herzenbergite (SnS), n-type carriers by HSE06 with spin–orbit coupling -> Seebeck coefficient at 900 K (doping 1e+18 per cm³) -332 μV/K, Seebeck coefficient at 900 K (doping 1e+19 per cm³) -295 μV/K, Seebeck coefficient at 900 K (doping 1e+20 per cm³) -130 μV/K
Sr5Ga2N4 in Cmce by r2SCAN -> mean on site force constant (Sr) 95 N/m, mean on site force constant (Ga) 143 N/m, mean on site force constant (N) 121 N/m
Ni9 O10 Zn1 in #2 by r2SCAN+U (remark: without LO-TO splitting) -> highest zone-center phonon frequency 547 cm-1
ε-GaSe, hole-type charge carriers by HSE06 with spin–orbit coupling -> Seebeck coefficient at 300 K (doping 1e+18 per cm³) 429 μV/K, Seebeck coefficient at 300 K (doping 1e+19 per cm³) 237 μV/K, Seebeck coefficient at 300 K (doping 1e+20 per cm³) 84 μV/K, Seebeck coefficient at 300 K (doping 1e+21 per cm³) 6 μV/K
zinc-blende BeS by r2SCAN (remark: signs depend on the cell's orientation) -> ions' part of the Pockels coefficient (r41) 0.70 pm/V
MgTiF6 in Fm-3m by r2SCAN -> calculated band gap 5.19 eV
Ca1 Mn8 S16 in #164 by r2SCAN+rVV10 -> rms displacement along one axis at 298 K (Ca) 0.111 Å, rms displacement along one axis at 298 K (Mn) 0.087 Å, rms displacement along one axis at 298 K (S) 0.095 Å
Cu1 Hf1 Sc1 Se4 in #74, n-type carriers by r2SCAN with spin–orbit coupling (remark: The undoped crystal's own electrons and holes change the coefficient by 10 μV/K or more up to 10¹⁹ per cm³ at 300 K, up to 10¹⁹ at 600 K and up to 10²⁰ at 900 K, and the second set's often at heavier doping and lower temperature too. Those values hang on the gap, and on giving electrons and holes the same relaxation time. r2SCAN usually makes a gap too narrow. HSE06 gives these bands a gap of 0.47 eV) -> highest power factor over relaxation time (with a coefficient of at least 100 microvolt per K, 300 K) 1.6 ×10¹⁰ W/(m K² s), highest power factor over relaxation time (with a coefficient of at least 100 microvolt per K, 600 K) 4.7 ×10¹⁰ W/(m K² s)
Ca2V2O7 in P-1, holes by r2SCAN with spin–orbit coupling (remark: The holes are so heavy that they may hop rather than move in bands, which the calculation assumes) -> Seebeck coefficient at 600 K (doping 1e+18 per cm³) 785 μV/K, Seebeck coefficient at 600 K (doping 1e+19 per cm³) 587 μV/K, Seebeck coefficient at 600 K (doping 1e+20 per cm³) 389 μV/K, Seebeck coefficient at 600 K (doping 1e+21 per cm³) 195 μV/K
Ca4NF5 in Immm, at 600 K by r2SCAN -> frequency below which heat is carried in 100 nm grains (50%) 110 cm-1, frequency below which heat is carried in 100 nm grains (90%) 319 cm-1
Ti3Al2O in P4132 by r2SCAN -> highest phonon energy 58 meV
O6 Sn3 W1 in #15 by r2SCAN and r2SCAN+rVV10 -> static dielectric constant 28.0